TiWAl10 [P312] / PBEsol / magnetic moment 0.04 μB per atom
Fe5Co2 [C2/m] / mBEEF / magnetic moment 2.39 μB per atom